Calculated properties

DFT-r2SCAN gives Rh-site Au (Au_Rh) in RhCr2 [Fd-3m] (1 of 8 replaced) a density of states within about 0.4 eV of the Fermi level of 0.847 states/eV per atom. DFT-r2SCAN predicts that Pt2RhRu3 [P3m1] has a lattice constant a of 2.718 Å, a lattice constant c of 13.30 Å, a density of 15.54 g/cm³, a mean distance to the nearest neighbour of 2.648 Å and a shortest distance between two atoms of 2.596 Å. vdW-DF2 predicts that Si-site In (In_Si) (next to 4 Mo, 1 Si and 4 Ti) in Mo3Ti2Si4 [P2_1/c] (1 of 16 replaced) (remark: doubtful: it includes the strain energy of another functional's geometry) has a substitution energy of 1.90 eV. DFT-HSE06 gives a neutral Sb vacancy in Ga3AlP2Sb2 [C2] (32-atom cell) a calculated widest gap near the Fermi level of 0.297 eV and a calculated gap between filled and empty levels of 0.000 eV. DFT-r2SCAN gives Ni-site Cu (Cu_Ni) in Ga2NiPtSr [Cmme] (1 of 6 replaced) a density of states within about 0.4 eV of the Fermi level of 0.489 states/eV per atom. DFT-PBEsol gives the (001) surface of PdSr2Ba [Cmcm] (5.2-Å-thick slab) a surface energy of 0.43 J/m². DFT-HSE06 gives Mo3B2 [P4/mbm] a density of states within about 0.4 eV of the Fermi level of 0.397 states/eV per atom. DFT-HSE06 predicts that Li-site Ge (Ge_Li) (site 1 of 3) in TaLi7O6 [R3] (1 of 14 replaced) has a calculated widest gap near the Fermi level of 2.475 eV, a calculated gap between filled and empty levels of 1.277 eV, a net spin moment of the cell of 1 μB and a largest spin moment on one atom of 0.697 μB.